crystal & case & theory & remark & result \\
\hline
near-interface O_N in the SiO$_{2}$/Si$_{3}$N$_{4}$ system & 0.5 Å into the amorphous Si3N4 from interface 2, at a site bonded to 3 Si & HISS & one site in one model; the same calculation in HSE06 missed its lab check & trap energy E$_{T}$ − E$_{V}$ for the +1/0 transition, with respect to the a-Si$_{3}$N$_{4}$ valence band 2.68 eV; trap energy E$_{T}$ − E$_{V}$ for the 0/-1 transition, with respect to the a-Si$_{3}$N$_{4}$ valence band 3.30 eV \\
near-interfacial V_N in an amorphous Al$_{2}$O$_{3}$/Si$_{3}$N$_{4}$ bilayer, both layers amorphous & 3.1 Å into the amorphous Si3N4 from interface 2, at a site bonded to 3 Si & hybrid DFT (HSE06) & one site in one model; a metastable level; the glass itself may hold the carrier; the carrier is trapped on other atoms nearby; this method missed its lab check & trap energy E$_{T}$ − E$_{V}$ for the +3/+2 transition, with respect to the a-Si$_{3}$N$_{4}$ valence band 0.41 eV; separation between the amorphous Si$_{3}$N$_{4}$ conduction-band edge and the +3/+2 trap level, E$_{C}$ − E$_{t}$ 4.03 eV; trap energy E$_{T}$ − E$_{V}$ for the +3/+2 transition, with respect to the a-Al$_{2}$O$_{3}$ valence band 2.54 eV; separation between the amorphous Al$_{2}$O$_{3}$ conduction-band edge and the +3/+2 trap level, E$_{C}$ − E$_{t}$ 2.89 eV \\